Computed values

formula; system; theory; remark; result
bare (110) face of tungsten; "reaction RuCp2 → C10H9Ru* + H* (by C-H scission; RuCp2 = bis(cyclopentadienyl)ruthenium), in-plane cell area 1.13 nm²"; rev-vdW-DF2//r2SCAN+rVV10; not checked against measurements; reaction energy to the adsorbed products, relative to the separated reactants -3.81 eV
reaction Ru(acac)2(CO)2* + O* → Ru(CH3C(O)CHC(CH2)O)(acac)(CO)2* + OH* on Ru(0001); acac: acetylacetonate; RPBE//rev-vdW-DF2; this method puts whole depositions too far uphill; reaction energy at infinite separation of the adsorbed species -0.11 eV
amorphous HfO2 surface bearing 6.7 OH groups per nm²; "reaction O-H* + Hf(NMe2)4 → O-Hf(NMe2)3* + HNMe2 (Hf(NMe2)4 = tetrakis(dimethylamido)hafnium) at a full inhibitor layer of methanesulfonic acid (bound by MeSO3H + OH* → CH3SO3* + H2O; 4.2 per nm²), less one molecule per cell,, in-plane cell area 1.19 nm²"; r2SCAN+rVV10; "not checked against measurements; one patch of a glass that a learned potential made; the reference layer relaxed to a lower form; the separated products may be too high"; overall reaction energy, separated reactants to separated products -0.88 eV
reaction MoCp2Cl* + Al(CH3)3Cl* → Mo(CH3)Cp2Cl* + Al(CH3)2Cl* on Mo(110); -; RPBE//rev-vdW-DF2; "this method puts whole depositions too far uphill; a pose with a barely broken bond is lower"; reaction energy at infinite separation of the adsorbed species -0.38 eV
clean C54-TiSi2(001); "reaction [C2H6N]* + Ru(tmm)(CO)3 → [C2H6N]Ru(tmm)(CO)2* + CO (Ru(tmm)(CO)3 = tricarbonyl(trimethylenemethane)ruthenium) at a full inhibitor layer of bis(dimethylamino)dimethylsilane (bound by SiMe2(NMe2)2 → SiC4H12N* + C2H6N*; 1.3 per nm²), in-plane cell area 1.57 nm²"; optB88-vdW//r2SCAN+rVV10; "not checked against measurements; the slab has a lower form"; overall reaction energy, separated reactants to separated products 1.90 eV
dissociation of adsorbed IrF into adsorbed Ir and F on Ir(111) with 7.8 preadsorbed O atoms per nm²; slab cell with a surface area of 1.03 nm²; r2SCAN+rVV10//rev-vdW-DF2; this method puts whole depositions too far uphill; reaction energy at infinite separation of the adsorbed species 0.27 eV
bare TiN(100); "reaction [CH3O]* + Ru(EtCp)2 → EtCp* + [CH3O]Ru(EtCp) (Ru(EtCp)2 = bis(ethylcyclopentadienyl)ruthenium) at a full inhibitor layer of trimethoxy(phenyl)silane (bound by SiPh(OMe)3 → SiC8H11O2* + CH3O*; 1.1 per nm²), 1.78 nm² cell"; r2SCAN+rVV10; not checked against measurements; overall reaction energy, separated reactants to separated products 3.67 eV
amorphous Al2O3 surface bearing 7.2 OH groups per nm²; "reaction O-[C4H12NSi]* + AlMe3 → O-AlMe2* + [C4H12NSi]Me (AlMe3 = trimethylaluminium) at a full inhibitor layer of bis(dimethylamino)dimethylsilane (bound by SiMe2(NMe2)2 + H* → SiC4H12N* + C2H7N; 1.8 per nm²), less one molecule per cell,, in-plane cell area 1.11 nm²"; rev-vdW-DF2//r2SCAN+rVV10; "not checked against measurements; one patch of a glass that a learned potential made; other bonds change too; the slab has a lower form"; "reaction energy to the adsorbed products, relative to the separated reactants -1.61 eV; overall reaction energy, separated reactants to separated products -0.70 eV"
bare (111) face of copper; "reaction [C4H9S]* + Hf(OiPr)4 → OiPr* + [C4H9S]Hf(OiPr)3 (Hf(OiPr)4 = tetraisopropoxohafnium) at a full inhibitor layer of butanethiol (bound by BuSH → C4H9S* + ½ H2; 6.1 per nm²), less one molecule per cell,, in-plane cell area 1.48 nm²"; rev-vdW-DF2//r2SCAN+rVV10; "not checked against measurements; a surface atom is drawn up, over an unknown barrier; the separated products may be too high"; overall reaction energy, separated reactants to separated products 2.08 eV
surface dissociation step SiClI* + * → SiCl* + I* on Ni/Si-terminated NiSi(111); -; r2SCAN+rVV10//rev-vdW-DF2; "not checked against measurements; the surface itself rearranges; a bond is so stretched that an adsorbate may be little more than its pieces"; reaction energy at infinite separation of the adsorbed species -0.80 eV
*Ni(CH2CHCH2)2 → *Ni(CH2CHCH2)(CH2CCH2) + *H on NiSi2(111) (Si-terminated); -; optB88-vdW//rev-vdW-DF2; this method puts whole depositions too far uphill; reaction energy at infinite separation of the adsorbed species 0.23 eV
formation of NH2* and OH* from NH3* and O* on the Si-terminated (011) facet of IrSi (unit cell with b < a < c); -; r2SCAN+rVV10//rev-vdW-DF2; not checked against measurements; reaction energy at infinite separation of the adsorbed species -1.16 eV